When Na2MoBr6 in R-3 (-4.5% uniaxial strain along [11-20], other dimensions held) is calculated with HSE06 (remark: doubtful), the calculated energy gap is 1.1 eV.

We ran PBEsol on ordered AlP0.5As0.5 in No. 156 (uniaxially strained by +1.5% along [0001]) and found that its calculated energy gap is 1.5 eV.

When ordered Hf0.5Zr0.5GeO4 in No. 119 ((100) biaxial strain, ε∥ = +1.6%, ε⊥ = 0) is calculated with HSE06, the calculated energy gap is 6.0 eV.

We ran HSE06 on Pt3Al in Pm-3m (-1.6% biaxial strain in the (110) plane) and found that its calculated energy gap is 0.0 eV.

We ran BEEF-vdW on Zr4AgSnC2 in No. 187 and found that its calculated energy gap is 0.0 eV.

We ran HSE06 on BaCaGe4O10 in P1 and found that its calculated energy gap is 4.2 eV.

When BaAu2Ni in No. 166 is calculated with HSE12s+SOC, the calculated energy gap is 0.0 eV.

We ran HSE06 on CaMg2P2O8 in No. 147 (at the lattice parameters of SrMg2P2O8) and found that its calculated energy gap is 6.5 eV.